Computed values

Formula	Case	Theory	Remark	Result
Ni_5 on β-Si$_3$N$_4$(10$\bar{1}$0) (4.5 NH$_2$ nm⁻² and 4.5 NH nm⁻²)	most stable configuration found, no reaction with the surface	r2SCAN+rVV10	this method missed its lab check; may include a change of the surface itself; an atom lies within the surface; rests on an intact structure that is metastable against reacting with the surface	per-atom dissociation energy of the supported cluster into isolated adatoms 1.39 eV; single-atom removal energy, referenced to an isolated adatom on the surface 2.00 eV
a 5-atom In cluster on hydroxylated monoclinic HfO2(-111), with 2.3 terminal OH and 2.3 bridging OH per nm²	lowest form found, unreacted with the surface	r2SCAN+rVV10	this method missed its lab check	per-atom dissociation energy of the supported cluster into isolated adatoms 0.35 eV; single-atom removal energy, referenced to an isolated adatom on the surface 0.76 eV; E$_b$/n relative to isolated gas-phase atoms (positive = bound) 1.96 eV; fragmentation energy, N → 3 + 2 atoms, both fragments adsorbed 0.88 eV
a 6-atom In cluster on bare TiC(100)	lowest form found, unreacted with the surface	RPBE	the same calculation in r2SCAN+rVV10 missed its lab check; a larger cell may hold a lower, longer shape	per-atom dissociation energy of the supported cluster into isolated adatoms 0.29 eV; single-atom removal energy, referenced to an isolated adatom on the surface 0.37 eV; E$_b$/n relative to isolated gas-phase atoms (positive = bound) 1.93 eV; fragmentation energy, N → 4 + 2 atoms, both fragments adsorbed 0.89 eV; fragmentation energy, N → 3 + 3 atoms, both fragments adsorbed 0.96 eV
a 4-atom Zn cluster on bare ZrN(100)	lowest form found, unreacted with the surface	RPBE	the same calculation in r2SCAN+rVV10 missed its lab check; the program warned about an electronic state	per-atom dissociation energy of the supported cluster into isolated adatoms 0.21 eV; single-atom removal energy, referenced to an isolated adatom on the surface 0.34 eV; formation energy per atom with respect to bulk metal 0.40 eV; E$_b$/n relative to isolated gas-phase atoms (positive = bound) 0.34 eV; fragmentation energy, N → 2 + 2 atoms, both fragments adsorbed 0.48 eV
supported Fe_4 cluster on bare GaN(10$\bar{1}$0)	most stable configuration found, no reaction with the surface	HSE06+D3(BJ)//r2SCAN+rVV10	the same calculation in r2SCAN+rVV10 missed its lab check; the intact adatom is only metastable; rests on an intact structure that is metastable against reacting with the surface; the flat form isn't level	per-atom dissociation energy of the supported cluster into isolated adatoms 0.26 eV
supported Ni_5 cluster on bare TaC(100)	most stable configuration found, no reaction with the surface	r2SCAN+rVV10	this method missed its lab check	per-atom dissociation energy of the supported cluster into isolated adatoms 0.78 eV; single-atom removal energy, referenced to an isolated adatom on the surface 0.68 eV; formation energy per atom with respect to bulk metal 0.67 eV; E$_b$/n relative to isolated gas-phase atoms (positive = bound) 4.18 eV; fragmentation energy, N → 3 + 2 atoms, both fragments adsorbed 0.77 eV
Ru_3 on unpassivated Si(100) p(2×2) (buckled-dimer reconstruction)	putative global minimum, including any reaction with the surface	DFT-PBEsol	the same calculation in r2SCAN+rVV10 missed its lab check; an atom lies within the surface; the lowest form lies wholly beneath the top layer; it reacts with the surface, and a lower structure may well be missing	per-atom dissociation energy of the supported cluster into isolated adatoms -0.82 eV; formation energy per atom with respect to bulk metal -0.23 eV
4-atom rhenium nucleus on the clean distorted cubic TaN(100) surface	most stable configuration found, no reaction with the surface	r2SCAN+rVV10	this method missed its lab check; rests on an intact structure that is metastable against reacting with the surface; the program warned about an electronic state; the slab's magnetism may be an artefact; a soft, vacancy-free slab, unlike the real crystal	per-atom dissociation energy of the supported cluster into isolated adatoms 1.36 eV; single-atom removal energy, referenced to an isolated adatom on the surface 2.22 eV; formation energy per atom with respect to bulk metal 2.35 eV; E$_b$/n relative to isolated gas-phase atoms (positive = bound) 5.61 eV; fragmentation energy, N → 2 + 2 atoms, both fragments adsorbed 2.58 eV
6-atom W cluster on the bare m-WO$_3$(001) surface	most stable configuration found, no reaction with the surface	rev-vdW-DF2	the same calculation in r2SCAN+rVV10 missed its lab check; may include a change of the surface itself; an atom lies within the surface; includes the cost of raising sunken adatoms to the surface; rests on an intact structure that is metastable against reacting with the surface	per-atom dissociation energy of the supported cluster into isolated adatoms -0.17 eV; single-atom removal energy, referenced to an isolated adatom on the surface -0.17 eV
Pt4 adsorbed on clean wurtzite ZnO(10$\bar{1}$0)	most stable configuration found, no reaction with the surface	rev-vdW-DF2	the same calculation in r2SCAN+rVV10 missed its lab check; the intact adatom is only metastable; rests on an intact structure that is metastable against reacting with the surface; the flat form isn't level	per-atom dissociation energy of the supported cluster into isolated adatoms 1.17 eV; single-atom removal energy, referenced to an isolated adatom on the surface 1.58 eV
6-atom antimony cluster adsorbed on the α-cristobalite SiO$_2$(101) surface bearing 2.4 trimethylsiloxy and 2.4 OH groups per nm²	most stable configuration found, no reaction with the surface	r2SCAN+rVV10	this method missed its lab check; an atom lies within the surface; may include a change of the surface itself; includes the cost of raising sunken adatoms to the surface	per-atom dissociation energy of the supported cluster into isolated adatoms 2.08 eV; single-atom removal energy, referenced to an isolated adatom on the surface 2.46 eV
Ru_5 cluster on TiN(111) with NH at 100% of the next-layer N sites	most stable configuration found, no reaction with the surface	r2SCAN+rVV10	this method missed its lab check; the intact adatom is only metastable; a much lower form may have been missed; rests on an intact structure that is metastable against reacting with the surface; an idealized termination	per-atom dissociation energy of the supported cluster into isolated adatoms 0.78 eV; single-atom removal energy, referenced to an isolated adatom on the surface 1.43 eV